First-principles data

Cd4ZnO5 in R3m by DFT-PBEsol -> a 3.478 angstrom, cell length c 43.48 angstrom, density ρ 6.509 g/cm^3, mean nearest-neighbour distance 2.114 angstrom, shortest interatomic distance d_min 1.936 angstrom
cubic Ba2O6ScSn in Fm-3m, neutral point defect Sn_i, supercell of 30 atoms by DFT-PBEsol -> N(E) within ~0.4 eV of E_F 0.059 states/eV per atom
rhombohedral Au2Ba6IrPt in R3, neutral point defect Pt_i, 30-atom cell, μ_i = μ_i(pure element) by DFT-PBEsol -> formation enthalpy -0.93 eV
tetragonal GaNb6Pt in I4/mmm, (100) slab, film thickness 4.8 Å by DFT-PBEsol -> specific surface energy 2.18 J/m^2
Zr3Co2Ga4 in C2/m by DFT-PBEsol -> formation enthalpy -0.57 eV per atom
tetragonal InLi2SbSe4 in I-4m2 by DFT-PBEsol -> transverse sound velocity v_t of the polycrystalline aggregate 2.410 km s⁻¹, Debye temperature (elastic) 282.3 K
Ba3Hf2VO9 in P-3m1, neutral Cu interstitial, 30-atom cell, from the pure elements by hybrid DFT (HSE06) (remark: doubtful: it includes the strain energy of another functional's geometry) -> formation enthalpy 3.42 eV
Hf2ZrTiN4 in P4/mmm, Pb substituting for Zr, 1 in 4 by DFT (r2SCAN) -> N(E) within ~0.4 eV of E_F 0.341 states/eV per atom
CaHfIrGa in F-43m by DFT-PBEsol -> bulk modulus B_0 134 GPa
monoclinic CdHgO3Zn in C2/m by DFT (r2SCAN) -> formation enthalpy -1.03 eV per atom
cubic Rh7Ru in Fm-3m, neutral point defect Ru_Rh (next to 12 Rh), supercell of 32 atoms by DFT (r2SCAN) -> N(E) within ~0.4 eV of E_F 1.240 states/eV per atom
BaAg2VSe2S2 in C2 by SevenNet-l3i5 (machine-learned potential) -> highest Γ-point phonon frequency of the simulation cell 379.1 cm^-1, enthalpy of mixing ΔH_mix from the I222 end members BaAg2VS4 and BaAg2VSe4 3.514 meV atom⁻¹
trigonal CdHg2S8Zn5 in P3m1, point defect Sb_S (site 5 of 8), 1 out of 24 by MACE-MPA-0 (machine-learned potential) -> substitution energy E_sub 2.43 eV
tetragonal CoNiSb2Zr2 in I-42d, (110) slab, film thickness 4.3 Å by BEEF-vdW -> E_vac − E_F 4.00 eV
MgTiAu4 in P4/mmm, (110) surface, 4.8 Å film by HSE12s -> N(E) within ~0.2 eV of E_F 0.707 states/eV per atom
trigonal Au3InNi3Sn5 in P3m1, neutral point defect V_Au (site 2 of 3), supercell of 36 atoms by DFT-PBEsol -> N(E) within ~0.4 eV of E_F 0.464 states/eV per atom